Simulation summary

* 4H-silicon carbide, chlorine–scandium complex (Cl_{C}–Sc_{Si}), 4H polytype, charge -1, spin 1/2, on the hexagonal site of C and the quasi-cubic site of Si, about C1 symmetry, nucleus: C with 4 Si at 1.86 to 1.90 Å, 4.37 Å from the atom with the most spin: HSE06 principal ¹³C hyperfine value (smallest in size) 28.2 MHz, principal ¹³C hyperfine value (middle in size) 28.5 MHz, principal ¹³C hyperfine value (largest in size) 31.1 MHz, core-polarization part of the isotropic ¹³C hyperfine coupling -0.04 MHz
* cubic diamond (carbon), magnesium-vacancy complex (Mg_{C}–V_{C}), charge -3, spin 1/2, about Ci symmetry, nucleus: C with 4 C at 1.53 to 1.55 Å, 3.86 Å from the atom with the most spin, mean of 2 alike: HSE06 principal ¹³C hyperfine value (smallest in size) 5.42 MHz, principal ¹³C hyperfine value (middle in size) 5.49 MHz, principal ¹³C hyperfine value (largest in size) 9.82 MHz, core-polarization part of the isotropic ¹³C hyperfine coupling -1.26 MHz